Simulation summary

non-crystalline SiO2 with 4.1 surface OH groups per square nanometer, trimethylaluminium adsorbed on a full inhibitor layer of acetic acid (bound by AcOH + OH* → C2H3O2* + H2O; 3.4 per nm²), less one molecule per cell,, 1.45 nm² cell, gas at 10 Pa by transition-state theory on r2SCAN+rVV10 (remark: not checked against measurements; one patch of a glass that a learned potential made; the slab has a lower form; with estimated vibrations) → log10 of the equilibrium fractional coverage by the intact molecule, ignoring reactions (250 °C) -3.5